NiSrAsH in P4/nmm, tetragonal / DFT-r2SCAN / interband ε_2 at 0.5 eV 4.9 / interband ε_2 at 0.75 eV 1.2 / interband ε_2 at 1 eV 0.82 / interband ε_2 at 1.25 eV 0.61 / interband ε_2 at 1.5 eV 6.7 / interband ε_2 at 2 eV 6.4
YRhIn in P-62m / DFT-r2SCAN / interband ε_2 at 3 eV 14 / interband ε_2 at 5 eV 7.4
Zn4Ni3 in P63/m, hexagonal / DFT-r2SCAN / interband ε_2 at 3 eV 10 / interband ε_2 at 5 eV 7.0
Ca3Rh4In4 in I-43m / DFT-r2SCAN / interband ε_2 at 3 eV 8.2 / interband ε_2 at 5 eV 4.6
TaNb4C5 in Immm / DFT-r2SCAN / interband ε_2 at 3 eV 8.2 / interband ε_2 at 5 eV 13
ErGa in Cmcm / DFT-r2SCAN / interband ε_2 at 0.5 eV 28 / interband ε_2 at 0.75 eV 28 / interband ε_2 at 1 eV 25 / interband ε_2 at 1.25 eV 19 / interband ε_2 at 1.5 eV 19 / interband ε_2 at 2 eV 15
Al3Sr2Si in R-3m, rhombohedral / DFT-r2SCAN / interband ε_2 at 3 eV 14 / interband ε_2 at 5 eV 6.3
CuAg6 in C2/m / DFT-r2SCAN / interband ε_2 at 0.5 eV 21 / interband ε_2 at 0.75 eV 5.1 / interband ε_2 at 1 eV 1.9 / interband ε_2 at 1.25 eV 0.95 / interband ε_2 at 1.5 eV 0.55 / interband ε_2 at 2 eV 0.46